Q: What does AM05 give for the (10-10) surface of YRe2 [P63/mmc] (14.1 Å film) (remark: doubtful: it includes the strain energy of another functional's geometry)?
A: The γ_surf is 2.45 J m-2.

Q: What does PBE give for the GaAlAs2(100) surface [C2, No. 5] (20.3 Å film)?
A: The γ_surf is 0.64 J m-2.

Task: estimate the PET-OMat-S (machine-learned potential) result for the TiCrSb2(10-10) surface [P-3m1, No. 164] (7.0 Å film).
Answer: γ_surf 0.94 J m-2

Q: What does LDA give for the (11-20) surface of BaSi2 [P6/mmm] (4.1 Å film)?
A: The γ_surf is 0.75 J m-2.

Task: estimate the MACE-MPA-0+D3(BJ) (machine-learned potential) result for the InSb(110) surface (4.6 Å film).
Answer: γ_surf 0.50 J m-2

Task: estimate the PET-OMat-S (machine-learned potential) result for the (110) surface of Nb [Im-3m] (14.0 Å film).
Answer: γ_surf 1.98 J m-2
Experimentally, Nb (Im-3m) has a mean surface energy of 2.1 J/m² (high temperature, near melting point).

Task: estimate the revPBE result for the ZnSiO3(100) surface [C2/m, No. 12] (14.9 Å film) (remark: doubtful: it includes the strain energy of another functional's geometry).
Answer: γ_surf 1.46 J m-2

Q: What does LDA give for the (001) surface of MgCuO2 [I41/amd] (9.1 Å film)?
A: The γ_surf is 0.62 J m-2.